compound	system	functional	remark	result
gas-phase reaction IrO2 → IrO + O	-	rev-vdW-DF2//PBE0-D3(BJ)	not checked against measurements; spin-orbit coupling is treated only roughly	ΔH_rxn at 298 K 615.8 kJ mol⁻¹
gas-phase reaction TaBr5 + NH3 → TaBr4(NH2) + HBr	-	PBE0-D3(BJ)	not checked against measurements	heat of reaction at 298 K (ΔH, negative if exothermic) 21.5 kJ mol⁻¹; reaction entropy at a temperature of 298 K and a pressure of 1 bar 4 J/(mol K)
gas-phase reaction Si(CH3)3(OCH3) + cyclo[OSiH2OSiH2OSiH2] → Si(CH3)3(OSiH2OSiH2OSiH2OCH3)	second reactant: a molecular model of a siloxane ring of three Si; surface modeled: silica	PW6B95-D3(BJ)//ωB97X-D3(BJ)	not checked against measurements	heat of reaction ΔH at 298 K -44.5 kJ mol⁻¹
gas-phase reaction Si(nPr)F3 → SiHF3 + propene	-	ωB97M(2)//PBE0-D3(BJ)	not checked against measurements	heat of reaction at 298 K (ΔH, negative if exothermic) 133.1 kJ mol⁻¹
exchange reaction RhF6(g) + Si2H6(g) → RhHF5(g) + SiH3SiH2F(g)	-	PBE0-D3(BJ)//ωB97X-D3(BJ)	not checked against measurements; a species has a lower, rearranged form	heat of reaction ΔH at 298 K -166.8 kJ mol⁻¹
gas-phase reaction TaH3Cp2 → TaHCp2 + H2	-	RPBE//PBE0-D3(BJ)	not checked against measurements	ΔH_rxn at 298 K 99.1 kJ mol⁻¹
gas-phase reaction Zr(OMe)4 + NH3 → Zr(NH2)(OMe)3 + MeOH	-	ωB97M-V//PBE0-D3(BJ)	not checked against measurements	heat of reaction at 298 K (ΔH, negative if exothermic) 76.8 kJ mol⁻¹; ΔG (298 K, 1 bar) 67 kJ mol⁻¹; ΔG (500 K, 1 bar) 57 kJ mol⁻¹; ΔG (700 K, 1 bar) 47 kJ mol⁻¹
the gas-phase insertion SiH3CH3 + SiH2 → CH3SiH2SiH3	-	PW6B95-D3(BJ)//ωB97X-D3(BJ)	-	heat of reaction ΔH at 298 K -230.9 kJ mol⁻¹
gas-phase reaction CH3C(CH2)NH2 → CH2CCH2 + NH3	-	ωB97M-V//PBE0-D3(BJ)	not checked against measurements	ΔH_rxn at 298 K 129.7 kJ mol⁻¹
gas-phase reaction Ru(EtCp)2 → Ru(cyclo[C(CH2)CHCHCHCH])(EtCp) + CH3	-	RPBE//PBE0-D3(BJ)	not checked against measurements	ΔH_rxn at 298 K 284.2 kJ mol⁻¹
the gas-phase reaction Mo(O)Et4 → Mo(O)HEt3 + C2H4	-	PBE0-D3(BJ)	not checked against measurements	heat of reaction at 298 K (ΔH, negative if exothermic) 86.0 kJ mol⁻¹; reaction entropy at a temperature of 298 K and a pressure of 1 bar 154 J/(mol K)
gas-phase reaction CH3CHCCCH2 → CH2CCCCH2 + H2	-	ωB97M(2)//PBE0-D3(BJ)	not checked against measurements	ΔH_rxn at 298 K 164.3 kJ mol⁻¹